{"formula": "Hf3ZrN4", "sg": "Imm2", "case": "+2% uniaxial strain along [010], other dimensions held", "xc": "r2SCAN", "mean density of states in a window of roughly ±0.2 eV centred on EF [states/eV per atom]": 0.254, "energy relative to the unstrained structure [meV per atom]": 7.927, "σ (uniaxial, tension positive) [GPa]": 11.00}
{"formula": "tetragonal Hg2TeS", "sg": "P4/mmm, tetragonal", "xc": "PBEsol", "mean density of states in a window of roughly ±0.2 eV centred on EF [states/eV per atom]": 0.476, "mean Fermi speed [10⁵ m/s]": 6.513}
{"formula": "trigonal SnZrWSe6", "sg": "P3m1, trigonal", "xc": "SCAN", "mean density of states in a window of roughly ±0.2 eV centred on EF [states/eV per atom]": 0.214}
{"formula": "monoclinic HfTiNb2N4", "sg": "P2/m, monoclinic", "case": "uniaxial strain ∥ [010]: +1%", "xc": "PBEsol", "mean density of states in a window of roughly ±0.2 eV centred on EF [states/eV per atom]": 0.398, "energy relative to the unstrained structure [meV per atom]": 1.121, "σ (uniaxial, tension positive) [GPa]": 3.742}
{"formula": "monoclinic NiAgCu2", "sg": "P21/m, monoclinic", "case": "under biaxial strain of -3% in the (010) plane, other dimensions fixed", "xc": "LDA", "mean density of states in a window of roughly ±0.2 eV centred on EF [states/eV per atom]": 0.454}
{"formula": "tetragonal NaScNb2O6", "sg": "P4/mmm, tetragonal", "xc": "PBE", "mean density of states in a window of roughly ±0.2 eV centred on EF [states/eV per atom]": 0.555}
{"formula": "trigonal Hf2TiC3", "sg": "P-3m1, trigonal", "xc": "PW91", "mean density of states in a window of roughly ±0.2 eV centred on EF [states/eV per atom]": 0.146}
{"formula": "tetragonal Fe2CoPd", "sg": "P4/mmm, tetragonal", "case": "uniaxial strain ∥ [001]: -2.4%", "xc": "PBEsol", "mean density of states in a window of roughly ±0.2 eV centred on EF [states/eV per atom]": 0.727, "mean Fermi speed [10⁵ m/s]": 3.360, "spin polarization near the Fermi level [%]": -60.44, "highest spin magnetic moment among all atomic sites [μB]": 2.794}
{"formula": "TlAuP2", "sg": "R3m", "xc": "PBE+D4", "mean density of states in a window of roughly ±0.2 eV centred on EF [states/eV per atom]": 0.618, "mean Fermi speed [10⁵ m/s]": 5.823}
{"formula": "trigonal BaHg2CTe", "sg": "P3m1, trigonal", "xc": "MS2", "mean density of states in a window of roughly ±0.2 eV centred on EF [states/eV per atom]": 0.058}
{"formula": "cubic nickel (Ni)", "sg": "Fm-3m, cubic", "xc": "PBE", "mean density of states in a window of roughly ±0.2 eV centred on EF [states/eV per atom]": 1.677, "mean Fermi speed [10⁵ m/s]": 2.811, "spin polarization near the Fermi level [%]": -78.91, "isotropic shear modulus μ (Hill approximation) [GPa]": 96.64, "Young's modulus E in the Hill approximation [GPa]": 249.7, "elastic stiffness c11 [GPa]": 280.3, "lab value": "shear modulus 76 GPa (electroformed), Young's modulus 210 GPa (298 K), C11 246.5 GPa (single crystal, 293 K, adiabatic)"}
{"formula": "trigonal PtNiAl3", "sg": "P3m1, trigonal", "case": "pressure: 4 GPa", "xc": "LDA", "mean density of states in a window of roughly ±0.2 eV centred on EF [states/eV per atom]": 0.199}
{"formula": "cubic LuCdSn", "sg": "F-43m, cubic", "xc": "PBEsol", "mean density of states in a window of roughly ±0.2 eV centred on EF [states/eV per atom]": 0.616, "mean Fermi speed [10⁵ m/s]": 6.258, "isotropic shear modulus μ (Hill approximation) [GPa]": 8.80, "Young's modulus E in the Hill approximation [GPa]": 25.11, "elastic stiffness c11 [GPa]": 69.19, "elastic stiffness c12 [GPa]": 50.87}
{"formula": "Ti5AlSiC3", "sg": "R3m", "xc": "PBEsol", "mean density of states in a window of roughly ±0.2 eV centred on EF [states/eV per atom]": 0.332}
{"formula": "cubic CuIn", "sg": "Pm-3m, cubic", "xc": "r2SCAN", "mean density of states in a window of roughly ±0.2 eV centred on EF [states/eV per atom]": 0.382, "mean Fermi speed [10⁵ m/s]": 10.88, "relative energy vs. the Imma polymorph [meV per atom]": 43.90}
{"formula": "cubic LiCNi3", "sg": "Pm-3m, cubic", "xc": "WC", "mean density of states in a window of roughly ±0.2 eV centred on EF [states/eV per atom]": 1.002, "highest spin magnetic moment among all atomic sites [μB]": 0.002}
{"formula": "monoclinic Ti2TaNbN4", "sg": "P2/m, monoclinic", "case": "pressure: 8 GPa", "xc": "PBEsol", "mean density of states in a window of roughly ±0.2 eV centred on EF [states/eV per atom]": 0.424}
{"formula": "L12 TiPt3", "case": "under biaxial strain of +1% in the (110) plane", "xc": "PBE", "remark": "doubtful: the k-mesh, or the interpolation on it, may be too coarse", "mean density of states in a window of roughly ±0.2 eV centred on EF [states/eV per atom]": 0.335}
{"formula": "rhombohedral RuNi", "sg": "R-3m, rhombohedral", "xc": "r2SCAN", "mean density of states in a window of roughly ±0.2 eV centred on EF [states/eV per atom]": 1.248}
{"formula": "HfTi3N4", "sg": "Cmmm", "case": "+1% biaxial strain in the (001) plane", "xc": "PBEsol", "mean density of states in a window of roughly ±0.2 eV centred on EF [states/eV per atom]": 0.429, "energy relative to the unstrained structure [meV per atom]": 3.413, "mean in-plane stress σ∥ (positive = tensile) [GPa]": 5.634}
{"formula": "cubic ScTiIr4", "sg": "F-43m, cubic", "xc": "PBE", "mean density of states in a window of roughly ±0.2 eV centred on EF [states/eV per atom]": 0.811}
{"formula": "TaAlF5", "sg": "Immm", "xc": "r2SCAN", "mean density of states in a window of roughly ±0.2 eV centred on EF [states/eV per atom]": 0.940}
{"formula": "Ti2Sn2MoSe10", "case": "nanosheet", "xc": "PBE", "mean density of states in a window of roughly ±0.2 eV centred on EF [states/eV per atom]": 0.494}
{"formula": "tetragonal Ba2AsNbO6", "sg": "P4/mmm, tetragonal", "xc": "revTPSS", "mean density of states in a window of roughly ±0.2 eV centred on EF [states/eV per atom]": 0.065}